Calculated properties

With PBE+D3(BJ), we obtain for In4Te2SeS (Pm) (remark: without LO-TO splitting) a highest-frequency Γ mode without LO–TO splitting of 262 cm^-1.